DFT-LDA predicts that MgSn3Se4 in Pm-3m (remark: doubtful: it includes the strain energy of another functional's geometry) has an excess enthalpy over a mechanical mixture of Fm-3m SnSe and Fm-3m MgSe of 54.54 meV atom⁻¹.

DFT (PBE) predicts that MgSnSe2 in P4/mmm (remark: doubtful: the cell and its end members may not have kept one structure) has an excess enthalpy over a mechanical mixture of Fm-3m SnSe and Fm-3m MgSe of 87.70 meV atom⁻¹.

WC gives Mg3SnSe4 in Pm-3m (remark: doubtful: the cell and its end members may not have kept one structure) an excess enthalpy over a mechanical mixture of Fm-3m SnSe and Fm-3m MgSe of 69.39 meV atom⁻¹.